Task: estimate the harmonic transition-state theory on optB88-vdW//rev-vdW-DF2 result for the reaction Ru(cymene)(chd)* + O* → Ru(cymene)* + cyclo[CH(O)CH2CH2CHCHCH]* on Ru(0001) (chd: 1,3-cyclohexadiene, cymene: p-cymene) (remark: the same calculation in rev-vdW-DF2 missed its lab check on barriers; the path may rise further; the barrier may be too low, as DFT didn't follow the whole path; only an estimate, as no saddle converged).
Answer: common logarithm of the rate constant of the forward reaction in s⁻¹ per site, at 200 °C and unit coverages -13.1, common logarithm of the rate constant of the forward reaction in s⁻¹ per site, at 300 °C and unit coverages -8.2, common logarithm of the rate constant of the forward reaction in s⁻¹ per site, at 400 °C and unit coverages -4.8 and log10 of the reverse rate constant in s⁻¹ at 300 °C, per site at unit coverages -22.5

Task: estimate the harmonic transition-state theory on optB88-vdW//rev-vdW-DF2 result for the reaction N(CH3)3* + O* → CH3N(CH2)CH3* + OH* on Mo(110) (remark: the same calculation in rev-vdW-DF2 missed its lab check on barriers).
Answer: common logarithm of the rate constant of the forward reaction in s⁻¹ per site, at 200 °C and unit coverages -2.0, common logarithm of the rate constant of the forward reaction in s⁻¹ per site, at 300 °C and unit coverages 0.4, common logarithm of the rate constant of the forward reaction in s⁻¹ per site, at 400 °C and unit coverages 2.2 and log10 of the reverse rate constant in s⁻¹ at 300 °C, per site at unit coverages 4.6